Computed values

Crystal	Method	Remark	ε_s
a-In2O3–Ga2O3–ZnO (32.8 mol% In2O3, 31.1 mol% Ga2O3, 36.1 mol% ZnO)	r²SCAN	a learned potential made the glass	13.6
amorphous Ta54Ti46 oxide	r²SCAN	a learned potential made the glass	22.6